DFT results

PET-MAD-S 1.6 (machine-learned potential) gives a Sb_Sn center in HfTaSn2S8 [C2/m] (site fraction 1/4) (remark: doubtful: it includes the strain energy of another functional's geometry) a substitution energy of 1.21 eV.
SevenNet-0 (machine-learned potential) predicts that a Si_Pd center in kotulskite (PdTe) (site fraction 1/16) has a substitution energy of 0.74 eV.
DFT-PBEsol predicts that a Li_Nb center in Nb3S4 [P6_3/m] (site fraction 1/12) has a substitution energy of 0.62 eV.
MACE-MPA-0+D3(BJ) (machine-learned potential) gives In substituting for Hg in HgZnO2 [I-42d] (1 in 8) a substitution energy of -2.91 eV.